{"formula": "CH3CH2I(ads) → C2H5(ads) + I(ads) on Ru(0001) with 0.6 nm⁻² of preadsorbed para-cymene", "case": "1.59 nm² cell, cymene: p-cymene", "xc": "r2SCAN+rVV10//rev-vdW-DF2", "remark": "the same calculation in rev-vdW-DF2 missed its lab check on clean surfaces' barriers; any barrier to entering the layer is left out", "transition-state level on the energy profile, with the gas-phase reactant as zero [eV]": -1.11}
{"formula": "reaction Rh(EtCp)(chd)* → Rh(cyclo[CH2CHCHCHCHCH])(EtCp)* + H* on Rh(211) precovered with 7.9 O per nm²", "case": "1.78 nm² cell, chd: 1,3-cyclohexadiene", "xc": "RPBE//rev-vdW-DF2", "remark": "the layer rearranges into a higher form than its reference, and a lower one may exist", "transition-state level on the energy profile, with the gas-phase reactant as zero [eV]": 3.05, "transition-state energy relative to that on the clean surface, both referenced to the gas phase [eV]": 2.87}
{"formula": "dissociation of adsorbed HCOOH into adsorbed COOH and H on Cl-precovered Mo(321) (7.2 Cl atoms per nm²)", "case": "1.11 nm² surface supercell", "xc": "RPBE//rev-vdW-DF2", "remark": "the barrier may be too high, as the path starts above the reactants' lowest state; any barrier to entering the layer is left out", "transition-state level on the energy profile, with the gas-phase reactant as zero [eV]": 0.67}
{"formula": "decomposition of surface-bound O2 to 2 surface-bound oxygen atoms on Ir(211) already carrying 9.1 O per nm²", "case": "1.09 nm² surface supercell", "xc": "optB88-vdW//rev-vdW-DF2", "remark": "the same calculation in rev-vdW-DF2 missed its lab check on clean surfaces' barriers; the layer has a lower arrangement that the search missed; the layer rearranges into a higher form than its reference, and a lower one may exist; the search may have missed a lower arrangement of the layer; any barrier to entering the layer is left out", "transition-state level on the energy profile, with the gas-phase reactant as zero [eV]": -0.89}